At the harmonic transition-state theory on rev-vdW-DF2 level, C2H2(a) → 2 CH(a) over Co(0001) (remark: this method missed its lab check on barriers) shows a log10 of the forward rate constant in s⁻¹ (200 °C) of 0.8, a log10 of the forward rate constant in s⁻¹ (300 °C) of 3.0, a log10 of the forward rate constant in s⁻¹ (400 °C) of 4.5, a log10 of the backward rate constant in s⁻¹ (300 °C, per site at unit coverages) of 6.5 and a log10 of the reaction probability per collision from the gas (300 °C) of 0.0. At the harmonic transition-state theory on rev-vdW-DF2 level, the reaction Zn(N(CH3)2)(C2H5)* → Zn(N(CH3)2)* + C2H5* on W(110) (remark: this method missed its lab check on barriers) shows a log10 of the forward rate constant in s⁻¹ (200 °C) of 8.5, a log10 of the forward rate constant in s⁻¹ (300 °C) of 9.0, a log10 of the forward rate constant in s⁻¹ (400 °C) of 9.3, a log10 of the backward rate constant in s⁻¹ (300 °C, per site at unit coverages) of 3.5 and a log10 of the reaction probability per collision from the gas (300 °C) of 0.0. At the harmonic transition-state theory on RPBE//rev-vdW-DF2 level, the decomposition of surface-bound CH3C(C)CH3 to surface-bound CH3C(C)CH2 and hydrogen adatom on Ru(10-15) shows a log10 of the forward rate constant in s⁻¹ (200 °C) of 12.7, a log10 of the forward rate constant in s⁻¹ (300 °C) of 12.8, a log10 of the forward rate constant in s⁻¹ (400 °C) of 12.8 and a log10 of the backward rate constant in s⁻¹ (300 °C, per site at unit coverages) of 6.6. At the harmonic transition-state theory on optB88-vdW//rev-vdW-DF2 level, TaI5* + AlCl3* -> AlCl3I* + TaI4* on Al-terminated Al3Ta (110) (remark: the same calculation in rev-vdW-DF2 missed its lab check on barriers; close to its periodic image, so may depend on the cell's size; further bonds break past the saddle) shows a log10 of the forward rate constant in s⁻¹ (200 °C, per site at unit coverages) of 5.6, a log10 of the forward rate constant in s⁻¹ (300 °C, per site at unit coverages) of 6.7, a log10 of the forward rate constant in s⁻¹ (400 °C, per site at unit coverages) of 7.5 and a log10 of the backward rate constant in s⁻¹ (300 °C, per site at unit coverages) of 2.3.